Simulation summary

[r2SCAN+rVV10 with HSE06 band edges] KAgHfTe₂Se (P2₁/m), substitutional N impurity at the Se site (N_{Se}), under the most favorable growth conditions for the defect: formation energy with Fermi level at valence band top (charge 0) = 0.87 eV, formation energy with Fermi level at valence band top (charge -1) = 0.89 eV
[r2SCAN+rVV10 with HSE06 band edges] Rb₆InP₃S₁₄ (C2/c), H interstitial (Hᵢ), under the most favorable growth conditions for the defect: formation energy with Fermi level at valence band top (charge +1) = 0.07 eV, formation energy with Fermi level at valence band top (charge 0) = 1.86 eV, formation energy with Fermi level at valence band top (charge -1) = 3.73 eV